Sc2AlSiSe4 (space group P-3m1, no. 164) by an optimally tuned hybrid (PBE-based, with a spin-orbit correction) => calculated lowest direct band gap minus fundamental band gap from the optimally tuned hybrid 0.62 eV
Tl5GaS4 (space group Pmmn, no. 59) by an optimally tuned hybrid (PBE-based, with a spin-orbit correction) => calculated lowest direct band gap minus fundamental band gap from the optimally tuned hybrid 0.19 eV
La3BiS3 (space group P213) by an optimally tuned hybrid (PBE-based, with a spin-orbit correction) => calculated lowest direct band gap minus fundamental band gap from the optimally tuned hybrid 0.01 eV
ordered Cd0.5Zn0.5O (space group Pna2_1, no. 33) by an optimally tuned hybrid (PBE-based, with a spin-orbit correction) => calculated lowest direct band gap minus fundamental band gap from the optimally tuned hybrid 0.00 eV
Cs6CaV2O8Te (space group P-3m1) by an optimally tuned hybrid (PBE-based, with a spin-orbit correction) => calculated lowest direct band gap minus fundamental band gap from the optimally tuned hybrid 0.21 eV
cadmium fluoride (CdF2) (space group P4_2/mnm, no. 136) by an optimally tuned hybrid (PBE-based, with a spin-orbit correction) => calculated lowest direct band gap minus fundamental band gap from the optimally tuned hybrid 0.00 eV
magnesium aluminate spinel by an optimally tuned hybrid (PBE-based) => calculated lowest direct band gap minus fundamental band gap from the optimally tuned hybrid 0.01 eV, tuned amount of Fock exchange in the short range 36.0 %, quadratic spread of the Wannier function used to tune the functional 0.85 Å²
cubic perovskite RbPaO3 by an optimally tuned hybrid (PBE-based, with a spin-orbit correction) => calculated lowest direct band gap minus fundamental band gap from the optimally tuned hybrid 0.50 eV
AgBe2AlTe4 (space group Pmn21) by an optimally tuned hybrid (PBE-based, with a spin-orbit correction) => calculated lowest direct band gap minus fundamental band gap from the optimally tuned hybrid 0.40 eV
magnesium pyroarsenate (Mg2As2O7) (space group P2_1/c, no. 14) by an optimally tuned hybrid (PBE-based, with a spin-orbit correction) => calculated lowest direct band gap minus fundamental band gap from the optimally tuned hybrid 0.10 eV
BiScSnO6 (space group P42nm) by an optimally tuned hybrid (PBE-based, with a spin-orbit correction) => calculated lowest direct band gap minus fundamental band gap from the optimally tuned hybrid 0.00 eV
Cs3BiSe3 (space group P2_13, no. 198) by an optimally tuned hybrid (PBE-based, with a spin-orbit correction) => calculated lowest direct band gap minus fundamental band gap from the optimally tuned hybrid 0.00 eV
chalcopyrite LiGaTe2 (space group I-42d) by an optimally tuned hybrid (PBE-based, with a spin-orbit correction) => calculated lowest direct band gap minus fundamental band gap from the optimally tuned hybrid 0.11 eV
SrGeN2 (space group I-42d) by an optimally tuned hybrid (PBE-based, with a spin-orbit correction) => calculated lowest direct band gap minus fundamental band gap from the optimally tuned hybrid 0.00 eV
InTeI (space group Pmn21) by an optimally tuned hybrid (PBE-based, with a spin-orbit correction) => calculated lowest direct band gap minus fundamental band gap from the optimally tuned hybrid 0.00 eV
Hf3SiS8 (space group C2/m, no. 12) by an optimally tuned hybrid (PBE-based, with a spin-orbit correction) => calculated lowest direct band gap minus fundamental band gap from the optimally tuned hybrid 0.00 eV
LiAgGa2O4 (space group P-3m1) by an optimally tuned hybrid (PBE-based, with a spin-orbit correction) => calculated lowest direct band gap minus fundamental band gap from the optimally tuned hybrid 1.22 eV
CaGeF6 (space group R-3) by an optimally tuned hybrid (PBE-based, with a spin-orbit correction) => calculated lowest direct band gap minus fundamental band gap from the optimally tuned hybrid 0.05 eV
alpha-silver aluminate by an optimally tuned hybrid (PBE-based, with a spin-orbit correction) => calculated lowest direct band gap minus fundamental band gap from the optimally tuned hybrid 1.31 eV
Ag4TeO5 (space group C2/c, no. 15) by an optimally tuned hybrid (PBE-based, with a spin-orbit correction) => calculated lowest direct band gap minus fundamental band gap from the optimally tuned hybrid 0.00 eV
perovskite potassium tantalate by an optimally tuned hybrid (PBE-based, with a spin-orbit correction) => calculated lowest direct band gap minus fundamental band gap from the optimally tuned hybrid 0.56 eV
NiAs-type magnesium selenide (space group P6_3/mmc, no. 194) by an optimally tuned hybrid (PBE-based, with a spin-orbit correction) => calculated lowest direct band gap minus fundamental band gap from the optimally tuned hybrid 0.08 eV
beta-GaS (space group P63/mmc) by an optimally tuned hybrid (PBE-based, with a spin-orbit correction) => calculated lowest direct band gap minus fundamental band gap from the optimally tuned hybrid 0.29 eV
Rb3AuSe2 (space group R-3c) by an optimally tuned hybrid (PBE-based, with a spin-orbit correction) => calculated lowest direct band gap minus fundamental band gap from the optimally tuned hybrid 0.00 eV